Simulation summary

amorphous SiO₂/predominantly crystalline HfO₂ with an oxide layer of 75% phosphorus and 25% yttrium | r²SCAN (remark: a learned potential made the glass) | threshold shift: -0.420 V | energy per cation from its crystalline oxide: -0.749 eV